Computed values

r²SCAN run on intermetallic SrSn in Cmcm finished: abs. cross section per particle volume (small sphere in water, 400–700 nm) = 11 μm²/μm³, abs. cross section per particle volume (small sphere in water, 700–1350 nm) = 4.1 μm²/μm³
r²SCAN run on Sc6GeSe3S2 in C2/m finished: abs. cross section per particle volume (small sphere in water, 400–700 nm) = 20 μm²/μm³, abs. cross section per particle volume (small sphere in water, 700–1350 nm) = 17 μm²/μm³
r²SCAN run on gallium chromium selenide GaCr2Se4 in Fd-3m finished: abs. cross section per particle volume (small sphere in water, 400–700 nm) = 9.5 μm²/μm³, abs. cross section per particle volume (small sphere in water, 700–1350 nm) = 8.8 μm²/μm³
r2SCAN+rVV10 run on intermetallic CaIn3Bi2 in C2/c finished: abs. cross section per particle volume (small sphere in water, 400–700 nm) = 11 μm²/μm³, abs. cross section per particle volume (small sphere in water, 700–1350 nm) = 2.4 μm²/μm³
r²SCAN run on intermetallic HfTiCu3 in P4/nmm finished: abs. cross section per particle volume (small sphere in water, 400–700 nm) = 14 μm²/μm³, abs. cross section per particle volume (small sphere in water, 700–1350 nm) = 4.5 μm²/μm³
r²SCAN run on Ta3GeB2 in P63/mmc finished: abs. cross section per particle volume (small sphere in water, 400–700 nm) = 13 μm²/μm³, abs. cross section per particle volume (small sphere in water, 700–1350 nm) = 4.9 μm²/μm³
r²SCAN run on ScTiO in P4/nmm finished: abs. cross section per particle volume (small sphere in water, 400–700 nm) = 25 μm²/μm³, abs. cross section per particle volume (small sphere in water, 700–1350 nm) = 7.5 μm²/μm³
r²SCAN run on iron silicide Fe8Si in I4/mmm finished: abs. cross section per particle volume (small sphere in water, 400–700 nm) = 16 μm²/μm³, abs. cross section per particle volume (small sphere in water, 700–1350 nm) = 5.0 μm²/μm³
r²SCAN run on thorium rhenium phosphide ThRe4P2 in Cmmm finished: abs. cross section per particle volume (small sphere in water, 400–700 nm) = 5.1 μm²/μm³, abs. cross section per particle volume (small sphere in water, 700–1350 nm) = 2.3 μm²/μm³
r²SCAN run on intermetallic YSc4Mg2 in Cmmm finished: abs. cross section per particle volume (small sphere in water, 400–700 nm) = 25 μm²/μm³, abs. cross section per particle volume (small sphere in water, 700–1350 nm) = 6.3 μm²/μm³
r²SCAN run on NiPtAl2 in P4/mmm finished: abs. cross section per particle volume (small sphere in water, 400–700 nm) = 19 μm²/μm³, abs. cross section per particle volume (small sphere in water, 700–1350 nm) = 9.3 μm²/μm³
r²SCAN run on intermetallic Zr5Sn in Cmmm finished: abs. cross section per particle volume (small sphere in water, 400–700 nm) = 13 μm²/μm³, abs. cross section per particle volume (small sphere in water, 700–1350 nm) = 4.8 μm²/μm³
r²SCAN run on niobium cobalt silicide Nb4CoSi in P4/mcc finished: abs. cross section per particle volume (small sphere in water, 400–700 nm) = 10 μm²/μm³, abs. cross section per particle volume (small sphere in water, 700–1350 nm) = 3.6 μm²/μm³
r²SCAN run on intermetallic Y4Rh2CuGa in P4/mmm finished: abs. cross section per particle volume (small sphere in water, 400–700 nm) = 22 μm²/μm³, abs. cross section per particle volume (small sphere in water, 700–1350 nm) = 8.9 μm²/μm³
r2SCAN+rVV10 run on lanthanum copper antimonide La2CuSb4 in P-4m2 finished: abs. cross section per particle volume (small sphere in water, 400–700 nm) = 17 μm²/μm³, abs. cross section per particle volume (small sphere in water, 700–1350 nm) = 7.2 μm²/μm³
r²SCAN run on Sr2Cu4SnGe3 in P-4m2 finished: abs. cross section per particle volume (small sphere in water, 400–700 nm) = 26 μm²/μm³, abs. cross section per particle volume (small sphere in water, 700–1350 nm) = 5.8 μm²/μm³